Computed values

Calculations on Ti-substituted Pca2₁ ZrO2, 6.25% of cation sites ((001)-oriented film at +3% biaxial strain, single Zr30Ti2O64 special quasirandom structure, lowest unconstrained polarization-switching path found for 32 formula units) with HSE06 on r²SCAN+rVV10 geometries yield a theoretical band gap (at the transition state) of 4.78 eV.
Calculations on wz-AlN:Ga,La with 4.17% Ga and 4.17% La as percentages of all cation sites (zero external stress, random alloy modelled by one Al44Ga2La2N48 SQS) with HSE06 (remark: this method missed its lab check) yield a theoretical band gap (counting any defect levels) of 4.64 eV.
With HSE06 on r²SCAN+rVV10 geometries, we obtain for the (011) boundary between two Pca21 HfO2 domains whose polarizations differ by 90° and meet head to tail (a twin that exchanges b and c, by the operation (a,c,b)) (remark: not checked against measurements) a theoretical band gap (of a single domain, on the supercell's k-mesh) of 6.10 eV, a theoretical band gap (with the walls, on the supercell's k-mesh) of 6.05 eV, an upward shift of the valence band top from its single-domain position of 0.06 eV, a CBO relative to a single domain of 0.01 eV and a size of the potential step across the wall of 0.13 eV.
With HSE06 on r²SCAN+rVV10 geometries, we obtain for polar orthorhombic (Pca21) HfO2 with Ca on 3.12% of the cation sites and compensating vacancies on 1.56% of the O sites ((001) film at -2% biaxial strain, one quasi-random Hf31CaO63 cell, uniform polarization reversal through the tetragonal structure) a theoretical band gap (at the transition state) of 5.70 eV.